crystal & space group & case & theory & calculated maximum gap around the Fermi energy [eV] & calculated electronic gap between occupied and empty levels [eV] \\
\hline
InGaSe$_{2}$ & No. 51 & In-site Cd, 1 out of 8 & DD-r2SCANH & 1.025 & 0.000 \\
Si5GeSn4 & I-4m2 & B substituting for Si (site 3 of 3), 1 in 15 & DFT (r2SCAN) & 0.477 & 0.000 \\
ScRhTe & F-43m & Pt substituting for Rh, 1 in 8 & DFT (PBEsol) & 0.263 & 0.000 \\
B$_{6}$P$_{3}$AsSb$_{2}$ & No. 8 & neutral P-on-B antisite (next to 4 P), cell size N$_{atoms}$ = 36 & hybrid DFT (HSE06) & 0.601 & 0.000 \\